compound  space group  system  functional  result
WZnN₂  R3m  (101̄4)-oriented surface  DFT (r2SCAN)  surface energy per unit area 2.23 J m⁻²
NbSc₄P₅  P6₃/mmc  -  DFT (r2SCAN)  calculated bandgap 0.00 eV
InAl2S4  Fd-3m  -  DFT (r2SCAN)  formation energy per atom -0.93 eV per atom
ScTi2B6  P6/mmm  -  DFT (r2SCAN)  formation energy per atom -1.05 eV per atom